First-principles data

Task: estimate the r2SCAN result for the (100) surface of Co3Pt5 (P4/mmm) (ending in CoPt3 over Co2Pt2).
Answer: work function Φ 4.73 eV

Task: estimate the r2SCAN result for Zr2Ni2In(110) (P4/mbm, no. 127) (outermost layer a half layer of In, subsurface Zr).
Answer: work function Φ 4.12 eV

Q: What does r2SCAN give for Zr6CN(2-1-12) (P-31c, no. 163) (outermost layer a half layer of C, subsurface 2 Zr)?
A: The work function Φ is 3.68 eV.

Q: What does r2SCAN give for Sc4Bi2O(101) (I4/mmm, no. 139) (outermost layer Sc, subsurface ScO)?
A: The work function Φ is 3.29 eV.